Computed values

| Compound | Space group | Case | experiment | Functional | Calculated band gap [eV] |
|---|---|---|---|---|---|
| zinc-blende MgSe | F-43m | - | band gap = 4.05 eV (zinc blende, 300 K) | PBEsol | 2.53 |
| tetragonal K<sub>2</sub>SrCdSb<sub>2</sub> | P-4m2 | at the lattice parameters of Rb<sub>2</sub>SrCdSb<sub>2</sub> | - | HSE06 | 1.02 |
| CdIn2O4 | P-42m | - | - | r²SCAN | 1.14 |
| monoclinic Nb<sub>3</sub>TaVN<sub>5</sub> | Cm | (001)-plane biaxial strain: -1% | - | PBEsol | 0.00 |
| trigonal Ge<sub>3</sub>Pb<sub>4</sub>C<sub>5</sub> | P3m1 | - | - | HSE06 | 0.00 |
| Hf2Sn3Te10 | P-3m1 | +1% biaxial strain in the (0001) plane | - | r2SCAN+D3(BJ) | 0.00 |
| AgCu | P4/mmm | -0.75% uniaxial strain along [110] | - | WC | 0.00 |
| monoclinic C<sub>6</sub>H<sub>18</sub>SSi<sub>2</sub> | C2/c | under an applied pressure of 8 GPa | - | r2SCAN+rVV10 | 4.94 |